We ran PBEsol at r2SCAN's lattice on a N interstitial adjacent to a substitutional Al impurity at the Ga site in wurtzite GaN (P6_3mc) (charge state +1, Cs symmetry) and found that its length of the defect's N-N bond is 1.271 Å and its average Al–N bond length over 4 bonds to the defect Al is 1.876 Å.